Crystal	System	Method	Remark	Result
SiH3I adsorbed on the Ni/Si-terminated NiSi(111) surface	-	r²SCAN+rVV10//rev-vdW-DF2	the same calculation in rev-vdW-DF2 missed its lab check	adsorption energy (negative if bound) -0.59 eV; formation energy (against SiH4(g), HI(g) and H2(g)) -1.28 eV
HfI4 molecule adsorbed on an amorphous Si2N2O surface bearing 1.7 NH2, 3.4 OH and 3.4 NH per square nanometer	molecularly adsorbed at 0.85 per nm²	ωB97M-V//r²SCAN+rVV10	not checked against measurements; one small patch, and a learned potential made the glass; the surface is metastable, as it has a lower form; a bond of the surface opens	adsorption energy (negative if bound) -1.84 eV
thiophene adsorbed on amorphous SiO2 with 4.1 F per nm²	molecularly adsorbed at 0.69 per nm²	ωB97M-V//r²SCAN+rVV10	not checked against measurements; one small patch, and a learned potential made the glass; the surface is metastable, as it has a lower form	adsorption energy (negative if bound) -0.55 eV
Al(acac)Cl2 adsorbed on Al/Rh-terminated RhAl(110)	acac: acetylacetonate	rev-vdW-DF2	this method missed its lab check	adsorption energy (negative if bound) -1.65 eV; formation energy (against Al(s), CH4(g), H2O(g), HCl(g) and H2(g)) -0.55 eV
Hf(NEtMe)4 adsorbed on 4H-SiC(0001), with one OH on each top Si atom	molecularly adsorbed at 0.56 per nm²	HSE06-D3//r²SCAN+rVV10	not checked against measurements; an idealized termination	adsorption energy (negative if bound) -0.78 eV
SiF2 adsorbed on bare TiN(100)	coverage 0.86 per nm², intact	vdW-DF2	the same calculation in r2SCAN+rVV10 missed its lab check	adsorption energy (negative if bound) -1.44 eV
InCl3/hydroxylated wz-ZnO(0001) with a bridging OH coverage of 5.6 nm⁻²	molecularly adsorbed at 0.92 per nm²	ωB97M-V//r²SCAN+rVV10	not checked against measurements; the slab has an unscreened polarization field; counts from the monomer, though the vapour can be largely dimers; a bond of the surface opens	adsorption energy (negative if bound) -3.61 eV
iPrOH adsorbed on bare α-MoO3(010)	molecularly adsorbed at 0.77 per nm²	rev-vdW-DF2//r²SCAN+rVV10	-	adsorption energy (negative if bound) -0.36 eV